F-covered Ru(0001) (1.0 F atoms per nm² on the terrace), etch step *RuOF + *F → RuOF2(g) (the Ru is an adatom, and takes F from the terrace), lateral cell area of 1.01 nm²
functional: r2SCAN+rVV10
remark: not checked against measurements; the open-shell product is less sure
Ea,overall (largest rise from any state to a later one, incl. desorption): 4.76 eV

Br-covered Co(0001) (1.2 Br atoms per nm² on the terrace), etch step *Co + *Br → CoBr(g) (the Co is an adatom, and takes Br from the terrace), lateral cell area of 0.84 nm²
functional: rev-vdW-DF2//r2SCAN+rVV10
remark: not checked against measurements; the open-shell product is less sure
Ea,overall (largest rise from any state to a later one, incl. desorption): 4.01 eV

TiN(111), with a full layer of NH in the places of the next N, reaction N-H* + Hf(NMe2)4 → N-Hf(NMe2)3* + HNMe2 (first ligand exchange), 0.93 nm² slab cell
functional: RPBE//r2SCAN+rVV10
remark: r2SCAN+rVV10 missed its lab check on barriers; crowded by its periodic images; includes a rearrangement after desorption
Ea,overall incl. desorption (largest energy increase from any state to a later one): 2.65 eV

outward diffusion of O at the Cu(110) surface, 1.8 O atoms/nm², from its most stable site up to 2.15 Å deep to that on the surface
functional: BEEF-vdW on rescaled rev-vdW-DF2 geometries
Ea (overall, without ZPE): 0.35 eV

inward hopping of F at the Si termination of CoSi₂(111), F coverage 4.0 nm⁻² (2 per cell), least strongly bound atom, lowest-energy subsurface site at depth ≤ 2.58 Å → lowest-energy site at depth 2.58–5.16 Å, others stay on the surface
functional: r2SCAN+rVV10 on rescaled rev-vdW-DF2 geometries
remark: not checked against measurements; the thin clean slab is slightly more stable with its upper planes slid; metastable, as a structure with a displaced host atom lies lower; a whole plane shifted sideways, so it may depend on the slab's size; a lower minimum on the outer side makes the barrier from there higher; the saddle leads to a state with a displaced host atom
Ea (overall, without ZPE): 0.67 eV

F-covered Mo(110) (0.9 F atoms per nm² on the terrace), etch step *MoOF2 + *F → MoOF3(g) (the Mo is an adatom, and takes F from the terrace), lateral cell area of 1.12 nm²
functional: rev-vdW-DF2//r2SCAN+rVV10
remark: not checked against measurements; a structure isn't fully relaxed; the open-shell product is less sure
Ea,overall (largest rise from any state to a later one, incl. desorption): 4.25 eV

boron ingress at the (111) face of rhodium, 1.8 B nm⁻², initial state: lowest-energy site ≤ 2.15 Å deep, final state: lowest-energy site 2.15–4.3 Å deep
functional: RPBE on rescaled rev-vdW-DF2 geometries
remark: not checked against measurements
Ea (overall, without ZPE): 2.76 eV

O diffusion into the Ni/Si-terminated NiSi(111) surface, axes b < a < c, the most weakly bound atom of an adsorbed layer of 5.2 O atoms/nm² (4 per cell), with the others left on the surface, from its most stable site up to 2.15 Å deep to that 2.15 to 4.3 Å deep
functional: r2SCAN+rVV10 on rescaled rev-vdW-DF2 geometries
remark: not checked against measurements; the layer reconstructs the surface, and other reconstructions may be lower; a lower route may have been missed
Ea (overall, without ZPE): 2.05 eV